1. conversion of [Pd(H2O)4]²⁺ to [Pd(C2H8N2)(H2O)2]²⁺ in water with uptake of one C2H8N2 and loss of 2 H2O, ligand, in any protonation state: ethylenediamine: ωB97M-V/SMD//B3LYP-D4 with no outer waters (remark: this method missed its lab check; the method's mean absolute error on like measurements is 8.1 log units) log₁₀ K_bind (25 °C) 31.7, ΔrG° at 25 °C -181.0 kJ/mol
2. formation of [Ga(C3H4N2)(OH)(H2O)4]²⁺ from [Ga(H2O)6]³⁺ and C3H3N2⁻ in aqueous solution with release of H2O, ligand, in any protonation state: pyrazole: ωB97M-V/SMD//B3LYP-D4 with 12 explicit outer waters plus a DLPNO-CCSD(T) correction found without them (remark: the same calculation in ωB97M-V/SMD missed its lab check; the method's mean absolute error on like measurements is 2.3 log units) log₁₀ K_bind (25 °C) 14.1
3. ligand substitution [Ru(H2O)6]³⁺ + C9H6NO⁻ → [Ru(C9H6NO)(H2O)4]²⁺ + 2 H2O in water, ligand, in any protonation state: 8-hydroxyquinolinate: PBE0-D3(BJ)/SMD//B3LYP-D4 with 12 explicit outer waters (remark: the same calculation in ωB97M-V/SMD missed its lab check; the method's mean absolute error on like measurements is 2.2 log units) log₁₀ K_bind (25 °C) 21.3
4. ligand-exchange equilibrium [In(H2O)6]³⁺ + C7H4O3²⁻ ⇄ [In(C7H5O3)(OH)(H2O)4]⁺ + H2O in aqueous medium, ligand, in any protonation state: salicylate: ωB97M-V/SMD//B3LYP-D4 with 12 explicit outer waters (remark: this method missed its lab check; the method's mean absolute error on like measurements is 1.8 log units) log₁₀ K_bind (25 °C) 14.9, ΔrG° at 25 °C -85.1 kJ/mol
5. formation of [Cr(C3H4N2)(H2O)5]³⁺ from [Cr(H2O)6]³⁺ and C3H4N2 in water with loss of H2O, ligand, in any protonation state: imidazole: r2SCAN-D4/SMD//B3LYP-D4 with no outer waters (remark: the same calculation in ωB97M-V/SMD missed its lab check; the method's mean absolute error on like measurements is 8.8 log units) log₁₀ K_bind (25 °C) 6.6
6. aqueous equilibrium [Ru(H2O)6]³⁺ + P2O7⁴⁻ ⇌ [Ru(P2O7)(H2O)4]⁻ + 2 H2O, ligand, in any protonation state: pyrophosphate: PBE0-D3(BJ)/SMD//B3LYP-D4 with 12 explicit outer waters (remark: the same calculation in ωB97M-V/SMD missed its lab check; the method's mean absolute error on like measurements is 2.2 log units) log₁₀ K_bind (25 °C) 19.7
7. aqueous complex formation ([Mg(H2O)6]^2+ + C2H6O7P2^2- = [Mg(C2H6O7P2)(H2O)4] + 2 H2O), ligand, in any protonation state: 1-hydroxyethane-1,1-diphosphonate: ωB97M-V/SMD//B3LYP-D4 with no outer waters (remark: this method missed its lab check; the method's mean absolute error on like measurements is 8.1 log units) log₁₀ K_bind (25 °C) 12.3, ΔrG° at 25 °C -70.4 kJ/mol
8. reaction [Al(H2O)6]³⁺ + Br⁻ ⇌ [AlBr(H2O)5]²⁺ + H2O in aqueous solution: LC-ωPBE-D3(BJ)/SMD//B3LYP-D4 with no outer waters (remark: the same calculation in ωB97M-V/SMD missed its lab check; the method's mean absolute error on like measurements is 8.8 log units) log₁₀ K_bind (25 °C) 3.4
9. ligand-exchange equilibrium [Ru(H2O)6]³⁺ + C4H4O4²⁻ ⇄ [Ru(C4H5O4)(OH)(H2O)4]⁺ + H2O in aqueous medium, ligand, in any protonation state: succinate: LC-ωPBE-D3(BJ)/SMD//B3LYP-D4 with no outer waters (remark: the same calculation in ωB97M-V/SMD missed its lab check; the method's mean absolute error on like measurements is 8.8 log units) log₁₀ K_bind (25 °C) 26.2
10. ligand substitution in water ([Au(H2O)2]⁺ + NH2OH ⇄ [Au(NH2OH)(H2O)]⁺ + H2O), ligand, in any protonation state: hydroxylamine: ωB97M-V/C-PCM//B3LYP-D4 with no outer waters (remark: the same calculation in ωB97M-V/SMD missed its lab check) log₁₀ K_bind (25 °C) 10.7
11. formation of [In(C3H11N2)(OH)(H2O)4]³⁺ from [In(H2O)6]³⁺ and C3H10N2 in water with loss of H2O, ligand, in any protonation state: 1,3-diaminopropane: ωB97M-V/SMD//B3LYP-D4 with 12 explicit outer waters (remark: this method missed its lab check; the method's mean absolute error on like measurements is 1.8 log units) log₁₀ K_bind (25 °C) 12.2, ΔrG° at 25 °C -69.7 kJ/mol
12. formation of [In(C3H3NS)(H2O)5]³⁺ from [In(H2O)6]³⁺ and C3H3NS in water with loss of H2O, ligand, in any protonation state: thiazole: ωB97M-V/SMD//B3LYP-D4 with 12 explicit outer waters (remark: this method missed its lab check; the method's mean absolute error on like measurements is 1.8 log units) log₁₀ K_bind (25 °C) 1.6, ΔrG° at 25 °C -9.4 kJ/mol
13. ligand substitution in water ([Au(H2O)2]⁺ + C2H7NO ⇄ [Au(C2H7NO)(H2O)]⁺ + H2O), ligand, in any protonation state: ethanolamine: r2SCAN-D4/SMD//B3LYP-D4 with 12 explicit outer waters (remark: the same calculation in ωB97M-V/SMD missed its lab check; the method's mean absolute error on like measurements is 1.9 log units) log₁₀ K_bind (25 °C) 9.4
14. the aqueous equilibrium [Ga(H2O)6]³⁺ + HS⁻ ⇌ [Ga(HS)(H2O)5]²⁺ + H2O, ligand, in any protonation state: sulfide: LC-ωPBE-D3(BJ)/SMD//B3LYP-D4 with no outer waters (remark: the same calculation in ωB97M-V/SMD missed its lab check; the method's mean absolute error on like measurements is 8.8 log units) log₁₀ K_bind (25 °C) 19.1
15. binding of F⁻ to [ScF(H2O)5]²⁺ in aqueous solution to form [ScF2(H2O)4]⁺ and H2O: LC-ωPBE-D3(BJ)/SMD//B3LYP-D4 with no outer waters (remark: the same calculation in ωB97M-V/SMD missed its lab check; the method's mean absolute error on like measurements is 8.8 log units) log₁₀ K_bind (25 °C) 20.8
16. binding of F⁻ to [Zn(H2O)6]²⁺ in aqueous solution to form [ZnF(H2O)5]⁺ and H2O: PBE0-D3(BJ)/SMD//B3LYP-D4 with 12 explicit outer waters (remark: the same calculation in ωB97M-V/SMD missed its lab check; the method's mean absolute error on like measurements is 2.2 log units) log₁₀ K_bind (25 °C) 2.1